Calculated properties

Formula & Method & Bulk modulus [GPa] \\
\hline
Heusler Co$_{2}$MnSi & r²SCAN & 238 \\